Calculated properties

Formula, Case, Theory, Remark, "Energy change from the bare film (per H2O taken up, negative if favorable) [eV]"
free-standing (110) slab of tetragonal (P42/nmc) ZrO2 with 6 cation layers, "orientation given for a 3.6 × 3.6 × 5.2 Å bulk cell, each surface carrying 1 adsorbed H2O per 26 Å²", PBEsol on r²SCAN+rVV10 geometries, the same calculation in r2SCAN+rVV10 missed its lab check; the bare film is only metastable; it may have no barrier to the lower form; only metastable, -1.808